First-principles data

polar orthorhombic (Pca21) HfO2 with Y on 6.25% of the cation sites and compensating vacancies on 1.56% of the O sites, with the dopants filling adjacent cation planes in turn, normal to the polar phase's b axis, stress-free, Hf30Y2O63 cell, single domain, axis 1 the long one and 3 along the polarization as counted from fluorite | DFT-r2SCAN (remark: not checked against measurements) | piezoelectric constant d33 -2.0 pm/V | piezoelectric constant d31 -3.6 pm/V | piezoelectric constant d32 -2.0 pm/V | piezoelectric constant d15 -3.7 pm/V | piezoelectric constant d24 6.3 pm/V | piezoelectric constant d33,f of a clamped film (along c) -3.63 pm/V
Sc-doped wurtzite Zn0.67Mg0.33O with Sc on 12.5% of cation sites and charge-compensating vacancies on 6.25% of cation sites, zero stress, single Zn23Mg16Sc6O48 SQS, monodomain state | r2SCAN+rVV10 (remark: this method missed its lab check; uncertain, as one strain is very soft; functionals disagree widely) | piezoelectric constant d33 410.8 pm/V
w-Zn0.67Mg0.33O with 8.33% S on the anion sublattice, zero stress, single Zn32Mg16O44S4 SQS, monodomain state | DFT (LDA) (remark: the same calculation in r2SCAN+rVV10 missed its lab check) | piezoelectric constant d33 13.8 pm/V | piezoelectric constant d31 -6.5 pm/V | piezoelectric constant d15 -11.8 pm/V | piezoelectric constant d33,f of a clamped film (along c) 6.95 pm/V
Y- and V-codoped o-HfO2 (Pca2₁), Y at 3.12% and V at 3.12% of the cation sublattice, stress-free, one Hf30YVO64 SQS, monodomain, 1 = long axis, 3 = polarization direction with fluorite as the nonpolar reference | DFT-HSE06 (remark: not checked against measurements) | piezoelectric constant d33 -2.0 pm/V | piezoelectric constant d31 -7.6 pm/V | piezoelectric constant d32 -1.3 pm/V | piezoelectric constant d15 -8.3 pm/V | piezoelectric constant d24 5.6 pm/V | piezoelectric constant d33,f of a clamped film (along c) -3.91 pm/V